First-principles data

Calculations on the dissociation of adsorbed MoO2Cl2 into adsorbed MoOCl2 and O on Al-precovered Mo(321) (5.4 Al atoms per nm²) (slab area 1.11 × 10⁻¹⁴ cm² per cell) with harmonic transition-state theory on rev-vdW-DF2 (remark: this method missed its lab check on clean surfaces' barriers; it may split as it lands; may be too fast, as any rise to the separated fragments isn't counted) yield a log10(kf/s⁻¹) at 200 °C of 8.5, a log10(kf/s⁻¹) at 300 °C of 9.3 and a log10(kf/s⁻¹) at 400 °C of 9.9.

With RPBE on r2SCAN+rVV10 geometries, we obtain for Nb adatom on a free-standing 1H-MoTe2 monolayer containing a single top-layer Te vacancy (remark: the same calculation in r2SCAN+rVV10 missed its lab check) an Eb at the lowest-energy site, relative to the free atom (positive = bound) of 5.44 eV and an energy relative to an adatom on the pristine sheet at its deepest site of -3.74 eV.

Calculations on the band of the bend of CH bonded to two C (mixed with the C-C stretch of CH bonded to two C; the highest in wavenumber of 9 such; one mode per cell) at the reacting site after the step N-H* + SiPh(OMe)3 → N-SiPh(OMe)2* + MeOH on (0001)-oriented β-Si3N4 with 6.0 NH2 and 6.0 NH surface species per nm² (computational cell 1.5 nm² in area) with PBEsol (remark: such values missed their lab check in r2SCAN+rVV10; the product may have lower forms) yield a wave number (harmonic) of 1464 cm^-1.

Calculations on Sn(NMe2)4 adsorbed on amorphous HfO2 with 6.7 F per nm² (molecular adsorbate, areal density 0.84 nm⁻²) with rev-vdW-DF2//r2SCAN+rVV10 (remark: not checked against measurements; one small patch, and a learned potential made the glass; the surface is metastable, as it has a lower form) yield an adsorption energy (negative if bound) of -2.41 eV.

Calculations on an interstitial Fe atom in α-GaN (net magnetization 4 μB (q = +2), 3 μB (q = +1)) with DD-r2SCAN yield an offset ΔQ of the potential energy curve minima for charge states +2 and +1 of 1.92 amu^½ Å and a ΔR_max between charge states +2 and +1 of 0.13 Å.

Calculations on In_C at the (111) intrinsic stacking fault in C (space group Fd-3m) (q = 0, including its carrier, as in heavily doped material) with HSE06 on r2SCAN geometries (remark: not checked against measurements) yield a segregation energy at the site closest to the fault plane (negative = bound) of -0.841 eV.

With r2SCAN on r2SCAN+rVV10 geometries, we obtain for a surface Al atom (bonded to 9 Al, and to Al of the adsorbate; level with the adsorbate-free surface's top heavy atom; one of 2 alike) beside the adsorbed product of the step AlMe2(OiPr) → AlMe(OiPr)* + Me* on bare (111)-oriented aluminum surface (θ = 0.91 nm⁻²) (remark: the product may have lower forms) a ground-state Bader charge of Al of -0.07 e and a Bader atomic charge q(Al) in the core-hole final state, hole charge counted of -1.66 e.

Calculations on a H–P defect pair (H_i–P_Si) in alpha-quartz SiO2 (space group P3_221) (net magnetization 0 μB (q = 0), 1 μB (q = -1)) with r²SCAN (remark: one charge is never the lowest (negative U)) yield an offset ΔQ of the potential energy curve minima for charge states 0 and -1 of 5.50 amu^½ Å and a ΔR_max between charge states 0 and -1 of 0.60 Å.